SrAu2GeS2Se2 (space group P1) by SevenNet-0 (machine-learned potential) (remark: doubtful: it relaxed to a cell whose proportions differ from the given one's by over 8%) -> shear modulus (Hill average) 3.21 GPa, Young's modulus (Hill average) 8.33 GPa, highest zone-centre vibration of the computed cell 321.4 cm⁻¹, energy relative to the C2 order -15.14 meV/atom, Poisson's ratio (Hill average) 0.298, longitudinal speed of sound in a polycrystal 1.460 km/s
Ni2AuIn4 (space group R-3m) by SevenNet-0 (machine-learned potential) -> shear modulus (Hill average) 20.33 GPa, Young's modulus (Hill average) 56.30 GPa, elastic constant C11 101.5 GPa, elastic constant C12 66.71 GPa, elastic constant C13 70.16 GPa, elastic constant C33 117.7 GPa
Mn2FeCo4Ni5 (space group Pmm2) by MEAM (force field) -> shear modulus (Hill average) 77.68 GPa, Young's modulus (Hill average) 204.8 GPa, Poisson's ratio (Hill average) 0.319, longitudinal speed of sound in a polycrystal 5.844 km/s, transverse speed of sound in a polycrystal 3.016 km/s, elastic Debye temperature 448.5 K
Co5Cu3 (space group Pmm2) by PET-OMat-S (machine-learned potential) -> shear modulus (Hill average) 66.94 GPa, Young's modulus (Hill average) 178.1 GPa, Poisson's ratio (Hill average) 0.330, longitudinal speed of sound in a polycrystal 5.429 km/s, transverse speed of sound in a polycrystal 2.733 km/s, elastic Debye temperature 407.3 K
MgSn5Se6 (space group C2/m) by MACE-MPA-0 (machine-learned potential) -> shear modulus (Hill average) 18.41 GPa, Young's modulus (Hill average) 48.51 GPa, Poisson's ratio (Hill average) 0.318, longitudinal speed of sound in a polycrystal 3.497 km/s, transverse speed of sound in a polycrystal 1.808 km/s, elastic Debye temperature 201.3 K
Ta4Ni (space group I4/m) by SevenNet-0 (machine-learned potential) (remark: doubtful: it relaxed to a cell whose proportions differ from the given one's by over 8%) -> shear modulus (Hill average) 30.25 GPa, Young's modulus (Hill average) 86.43 GPa, elastic constant C11 234.0 GPa, elastic constant C12 179.7 GPa, elastic constant C13 185.4 GPa, elastic constant C33 246.3 GPa
Hg3Zn2CdS3Se3 (space group Cm) by MACE-MPA-0 (machine-learned potential) -> shear modulus (Hill average) 16.31 GPa, Young's modulus (Hill average) 43.91 GPa, Poisson's ratio (Hill average) 0.346, longitudinal speed of sound in a polycrystal 3.342 km/s, transverse speed of sound in a polycrystal 1.623 km/s, elastic Debye temperature 182.5 K
Hf6TlGaN (space group F-43m) by PET-OMat-S (machine-learned potential) -> shear modulus (Hill average) 36.22 GPa, Young's modulus (Hill average) 99.27 GPa, elastic constant C11 152.2 GPa, elastic constant C12 115.7 GPa, elastic constant C44 57.13 GPa, Poisson's ratio (Hill average) 0.371